According to TPSS, W2CuCS2 [P3m1] has a D(E) averaged from about 0.2 eV below to about 0.2 eV above EF of 0.510 states/eV per atom.
According to DFT-PBEsol, Ti₂C [Pbcn] has a λ of 0.448 and a mean free path of electrons at 300 K of 2.696 nm.
According to DFT-HSE06, TiMnCoGe [F-43m] has a V/N of 12 Å³/atom.
According to DFT-r2SCAN, MoAu3Zn2 [P4/mmm] has a D(E) averaged from about 0.2 eV below to about 0.2 eV above EF of 0.412 states/eV per atom, an intraband plasma frequency ωp (isotropic average) of 6.291 eV, an intraband plasma energy for polarisation parallel to the basal plane of 7.019 eV, a free-carrier plasma energy in the c direction of 4.493 eV, a product of resistivity and electron mean free path, averaged over directions of 10.27 10⁻¹⁶ Ω m² and a resistivity–mean free path product in the basal plane of 8.368 10⁻¹⁶ Ω m².
At the DFT (LDA) level, RuPdAl₂ [P4/mmm] (remark: doubtful: the cell and its end members may not have kept one structure) shows an alloy formation enthalpy from the Pm-3m parent compounds PdAl and RuAl of -89.26 meV atom⁻¹.
At the DFT-PBEsol level, ordered In₀.₂Al₀.₈P₀.₂As₀.₈ [R3m] (+1% biaxial strain in the (0001) plane) shows a V/N of 24 Å³/atom.
According to DFT-PBEsol, Mg₂SiO₄ [P-3m1] (+2.4% uniaxial strain along [11-20]) has a theoretical bandgap energy of 4.6 eV. In experiments on unstrained Mg2SiO4 (forsterite, Pnma), the optical gap is 7.5 eV (single crystal, onset of absorption, possibly excitonic, band gap may be higher, optical transmission).
According to TM, In₂Ga₅Sb₇ [I-4m2] (remark: doubtful: it includes the strain energy of another functional's geometry) has a formation enthalpy of 0.0 eV atom⁻¹.
According to DFT-PBEsol, TiIrCu₄ [F-43m] (remark: without LO-TO splitting) has an ω_max(Γ) of 406 cm^-1.
At the DFT-r2SCAN level, NiCu₂ [I4/mmm] shows a theoretical bandgap energy of 0.0 eV.
According to SevenNet-0 (machine-learned potential), MgLaSn [P6₃/mmc] has a formation enthalpy of -0.6 eV atom⁻¹.
According to DFT (LDA), Au₄PdSn₃ [Pmm2] (remark: doubtful: it relaxed to a cell whose proportions differ from the given one's by over 8%) has a V/N of 21 Å³/atom.
According to DFT-PBEsol, ordered BeS₀.₅Se₀.₅ [I-42d] has a formation enthalpy of -1.0 eV atom⁻¹.
At the evGW0@r2SCAN level, Li₂YScSeS₃ [Pm] shows a theoretical smallest direct gap of 3.436 eV.
At the DFT-r2SCAN level, CuSiP₂ [P-4m2] shows a formation enthalpy of -0.2 eV atom⁻¹.
At the AM05 level, HfPd₆In [P4/mmm] shows a D(E) averaged from about 0.2 eV below to about 0.2 eV above EF of 0.409 states/eV per atom.
At the MACE-MPA-0 (machine-learned potential) level, Pt3Au2 [R-3m] (remark: without LO-TO splitting) shows an ω_max(Γ) of 151 cm^-1.
According to DFT-r2SCAN, InGa₂P₂As [I-4m2] has a directionally averaged hole effective mass (harmonic mean) of 0.174 m0.
At the PBEsol+D3 level, CsRb₂BiF₆ [R3] shows a bulk elastic modulus of 30 GPa.
At the revTPSS level, Na₃Ta₂NbO₉ [Cmmm] shows a theoretical smallest direct gap of 2.338 eV.
At the DFT-r2SCAN level, Ta₅V [P4/mmm] shows a lattice parameter a of 3.251 Å, a unit cell dimension c of 9.829 Å, a density of 15.28 g/cc, an average nearest-neighbor distance of 2.804 Å and an avg. distance from V to its 8 NNs of 2.756 Å.
According to optPBE-vdW, PSF₃ [Pmn2₁] has a lowest ω_opt(Γ) (< 0 if imaginary) of 32.99 cm^-1.
According to r2SCAN+D3(BJ), Hf₃SnSe₆Te₂ [P2/m] has a lowest ω_opt(Γ) (< 0 if imaginary) of 16.62 cm^-1.
According to DFT-PBEsol, LaRh2Si2P [I4/mmm] has a bulk elastic modulus of 121 GPa.
At the AFQMC level, CuAgB₂O₄ [C2] shows a cohesive energy of the solid of 5.334 eV atom⁻¹.
According to PET-OMAD-S (machine-learned potential), Zr₃Pd₅AuAl₃ [Imm2] (remark: doubtful: the cell and its end members may not have kept one structure) has an alloy formation enthalpy from the Fm-3m parent compounds ZrAu₂Al and ZrPd₂Al of -1.390 meV atom⁻¹.
According to PET-OMAD-S (machine-learned potential), LaBiO₂I₂ [P4mm] has a lowest ω_opt(Γ) (< 0 if imaginary) of 35.49 cm^-1.
At the vdW-DF3-opt1 level, BeZn2STeSe [C2] shows a directionally averaged hole effective mass (harmonic mean) of 0.290 m0.
At the DFT-HSE06 level, V₅Ru [Cmmm] (+1.5% biaxial strain in the (100) plane) shows a V/N of 13 Å³/atom.
According to WC, Hf₃Ru₂Ni [P4/mmm] (remark: doubtful: it includes the strain energy of another functional's geometry) has a formation enthalpy of -0.6 eV atom⁻¹.
At the DFT-PBEsol level, MgCu₅ [P6/mmm] shows a resistivity–mean free path product in the basal plane of 10.10 10⁻¹⁶ Ω m², a bulk resistivity × MFP, c direction of 7.891 10⁻¹⁶ Ω m², a Poisson's ratio (Voigt–Reuss–Hill average) of 0.317, a longitudinal sound velocity vl (polycrystalline) of 5.183 km/s, a polycrystalline transverse sound velocity of 2.681 km/s and a θD from elastic constants of 375.8 K.
According to r2SCAN+rVV10, NiS₂ [Pnnm] has a formation enthalpy of -0.4 eV atom⁻¹. When NiS2 (Pa-3) is measured, the formation enthalpy is -131.4 kJ/mol (298 K).